DFT results

Y2In3N5 in I4/mmm, tetragonal by DFT-PBE (remark: doubtful: the gap is so narrow that the bands may be inverted) → hole mass (harmonic mean over directions) 0.661 m_e
InAlO3 in R3c by DFT-PBEsol → hole mass (harmonic mean over directions) 2.684 m_e
InGaAl2O6 in R3 by DFT (LDA) → hole mass (harmonic mean over directions) 1.811 m_e
Bi2InSbTe6, sheet by DFT-PBEsol → hole mass (harmonic mean over directions) 0.467 m_e
Li2ZrTeO6 in R3, rhombohedral, -1.6% isotropic strain within the (0001) plane by r²SCAN+D3(BJ)-ATM+SOC → hole mass (harmonic mean over directions) 2.821 m_e, energy relative to the unstrained cell 4.102 meV/atom, mean in-plane stress, positive in tension -3.955 GPa
LaYSc2O6 in Pm, at 4.5 GPa by SCAN → hole mass (harmonic mean over directions) 2.429 m_e
cubic PbTiO3 in Pm-3m by RPBE → hole mass (harmonic mean over directions) 0.441 m_e
YGaN2 in I41/amd, tetragonal by WC → hole mass (harmonic mean over directions) 0.513 m_e
W4SeS7 in Cm, monoclinic by PBE+D3(BJ) → hole mass (harmonic mean over directions) 0.657 m_e
Sr2GaTaO6 in I4/m, tetragonal by DFT-PBE (remark: doubtful) → hole mass (harmonic mean over directions) 1.557 m_e
CsBa2PI2 in P-6m2, hexagonal, shear strain of +3.38% between the [0001] and [11-20] directions by PBE+D3 (remark: doubtful) → hole mass (harmonic mean over directions) 5.489 m_e
α-Si3N4 in P31c, trigonal, +0.8% isotropic strain within the (0001) plane by vdW-DF-cx → hole mass (harmonic mean over directions) 1.311 m_e